Calculated properties

[PBEsol on r2SCAN geometries] Mg on Ir's site in amorphous Ir45Ta55, mean over sites (remark: not checked against measurements; a learned potential made the glass; only 2 sites gave a value; sites were chosen for an easy hop of the host's atom): binding energy of the solute–V_Ir pair at neighbouring sites (positive = bound) = -0.30 eV